According to DFT-r2SCAN, benitoite-type BaSi₄O₉ has a ρ_calc of 3.80 g/cm^3, an energy relative to competing phases of 9 meV atom⁻¹ and a cohesive energy of 6.41 eV atom⁻¹.

According to r2SCAN+rVV10, In₇GeIrO₈ (F4̄3m) has a ρ_calc of 7.64 g/cm^3, an energy relative to competing phases of -11 meV atom⁻¹ and a cohesive energy of 4.66 eV atom⁻¹.

According to DFT-r2SCAN, Ac₄GeSe₃ (I4/mmm) has a ρ_calc of 7.76 g/cm^3, an energy relative to competing phases of -3 meV atom⁻¹, a cohesive energy of 5.13 eV atom⁻¹ and a density of states at the Fermi level of 0.38 per eV per atom.

At the DFT-r2SCAN level, BaRh₂Ga₂ (I4/mmm) (spin polarization neglected) shows a ρ_calc of 7.73 g/cm^3, a cohesive energy of 4.42 eV atom⁻¹ and a density of states at the Fermi level of 0.29 per eV per atom.

According to r2SCAN+rVV10, ScBO₂Se (Cmc2₁) has a ρ_calc of 3.33 g/cm^3, an energy relative to competing phases of 87 meV atom⁻¹ and a cohesive energy of 6.33 eV atom⁻¹.

At the r2SCAN+rVV10 level, CdIn₄P₄S (R3m) shows a ρ_calc of 4.75 g/cm^3, an energy relative to competing phases of 8 meV atom⁻¹ and a cohesive energy of 3.35 eV atom⁻¹.

At the DFT-r2SCAN level, Ba(BrO₃)₂ (barium bromate) (Fdd2) shows a ρ_calc of 4.00 g/cm^3, an energy relative to competing phases of 126 meV atom⁻¹ and a cohesive energy of 3.13 eV atom⁻¹.

At the DFT-PBEsol level, Pd₃Sn₄ (C2/m) shows a ρ_calc of 9.34 g/cm^3, an energy relative to competing phases of 4 meV atom⁻¹ and a density of states at the Fermi level of 0.33 per eV per atom.

According to optB86b-vdW, HfSiS (P4/nmm) has a ρ_calc of 7.99 g/cm^3, an energy relative to competing phases of -112 meV atom⁻¹ and a density of states at the Fermi level of 0.14 per eV per atom.

At the r2SCAN+rVV10 level, chalcopyrite magnesium silicon arsenide shows a ρ_calc of 3.62 g/cm^3, an energy relative to competing phases of -21 meV atom⁻¹ and a cohesive energy of 3.60 eV atom⁻¹.

According to r2SCAN+rVV10, Rb2Sn2S3 (P21/c) has a ρ_calc of 3.86 g/cm^3, an energy relative to competing phases of 36 meV atom⁻¹ and a cohesive energy of 3.48 eV atom⁻¹.

At the DFT-r2SCAN level, RuNbO₄ (Cmmm) shows a ρ_calc of 6.33 g/cm^3, an energy relative to competing phases of 97 meV atom⁻¹, a cohesive energy of 6.03 eV atom⁻¹ and a density of states at the Fermi level of 0.35 per eV per atom.

At the DFT-r2SCAN level, BaNi₅Sb₃ (Cmcm) shows a ρ_calc of 8.02 g/cm^3, an energy relative to competing phases of 12 meV atom⁻¹, a cohesive energy of 4.04 eV atom⁻¹ and a density of states at the Fermi level of 0.55 per eV per atom.

At the DFT-r2SCAN level, Hf₃GaC (Cmcm) shows a ρ_calc of 12.09 g/cm^3, an energy relative to competing phases of -32 meV atom⁻¹, a cohesive energy of 6.68 eV atom⁻¹ and a density of states at the Fermi level of 0.47 per eV per atom.

At the r2SCAN+rVV10 level, chalcopyrite MgSnP₂ shows a ρ_calc of 3.44 g/cm^3, an energy relative to competing phases of -3 meV atom⁻¹ and a cohesive energy of 3.50 eV atom⁻¹.

At the DFT-r2SCAN level, KLi₂As (Pmmn) shows a ρ_calc of 2.28 g/cm^3, an energy relative to competing phases of -11 meV atom⁻¹ and a cohesive energy of 2.44 eV atom⁻¹.

At the DFT-r2SCAN level, Sc2CuGa3 (Pmm2) shows a ρ_calc of 5.90 g/cm^3, an energy relative to competing phases of 31 meV atom⁻¹, a cohesive energy of 4.01 eV atom⁻¹ and a density of states at the Fermi level of 0.58 per eV per atom.

According to DFT-r2SCAN, Y3CrO6 (R-3) has a ρ_calc of 5.13 g/cm^3, an energy relative to competing phases of 33 meV atom⁻¹ and a cohesive energy of 6.80 eV atom⁻¹.

According to DFT-r2SCAN, Cu₂PSe₃ (Imm2) has a ρ_calc of 5.33 g/cm^3, an energy relative to competing phases of 45 meV atom⁻¹, a cohesive energy of 3.28 eV atom⁻¹ and a density of states at the Fermi level of 0.26 per eV per atom.

According to r2SCAN+U, ZnMnTi₂O₆ (R3) has a ρ_calc of 4.88 g/cm^3 and an energy relative to competing phases of 9 meV atom⁻¹.

Experimentally, Ti3Sn (P63/mmc) has a density of 6 g/cm³. According to r2SCAN+rVV10, orthorhombic Ti₃Sn has a ρ_calc of 6.10 g/cm^3, an energy relative to competing phases of 11 meV atom⁻¹, a cohesive energy of 4.91 eV atom⁻¹ and a density of states at the Fermi level of 0.68 per eV per atom.

Experimentally, SrCeO3 (Pnma) has a density of 5.81 g/cm³ (orthorhombic perovskite, 298 K, theoretical density from lattice parameters, X-ray diffraction). According to r2SCAN+rVV10, orthorhombic strontium cerate has a ρ_calc of 5.80 g/cm^3, an energy relative to competing phases of 27 meV atom⁻¹ and a cohesive energy of 6.44 eV atom⁻¹.

At the r2SCAN+rVV10 level, HfSn₂O₄ (P4₂/mbc) shows a ρ_calc of 6.73 g/cm^3, an energy relative to competing phases of 98 meV atom⁻¹ and a cohesive energy of 5.97 eV atom⁻¹.

Measurements on Bi2Ge2Te5 (P-3m1) find a density of 7.28 g/cm³ (trigonal, 87 K, from X-ray cell). At the rev-vdW-DF2 level, hexagonal Bi2Ge2Te5 (P-3m1) shows a ρ_calc of 7.09 g/cm^3 and an energy relative to competing phases of 8 meV atom⁻¹.

According to DFT-r2SCAN, MgAs₂ (C2/m) has a ρ_calc of 4.63 g/cm^3, an energy relative to competing phases of 366 meV atom⁻¹, a cohesive energy of 2.59 eV atom⁻¹ and a density of states at the Fermi level of 0.28 per eV per atom.

According to DFT-r2SCAN, Li₂ZnSiTe₄ (I4̄2m) has a ρ_calc of 4.43 g/cm^3, an energy relative to competing phases of 27 meV atom⁻¹ and a cohesive energy of 2.90 eV atom⁻¹.

At the r2SCAN+rVV10 level, SrP₆N₁₂H₄ (Cmce) shows a ρ_calc of 3.04 g/cm^3, an energy relative to competing phases of -12 meV atom⁻¹ and a cohesive energy of 4.64 eV atom⁻¹.

According to DFT-r2SCAN, CuMgO₂ (Cmme) has a ρ_calc of 5.28 g/cm^3, an energy relative to competing phases of 38 meV atom⁻¹ and a cohesive energy of 4.66 eV atom⁻¹.

According to DFT-r2SCAN, Ti4CrGe3 (I4/mcm) has a ρ_calc of 6.23 g/cm^3, an energy relative to competing phases of 21 meV atom⁻¹, a cohesive energy of 4.86 eV atom⁻¹ and a density of states at the Fermi level of 0.56 per eV per atom.

According to r2SCAN+U, KCrO2 (R-3m) has a ρ_calc of 4.25 g/cm^3 and an energy relative to competing phases of -66 meV atom⁻¹.

At the DFT-r2SCAN level, CaGaP (Pna2₁) shows a ρ_calc of 3.59 g/cm^3 and a cohesive energy of 3.71 eV atom⁻¹.

According to PBE0, Ca4TiSn3Si4O20 (P-1) has a ρ_calc of 4.28 g/cm^3 and an energy relative to competing phases of 3 meV atom⁻¹.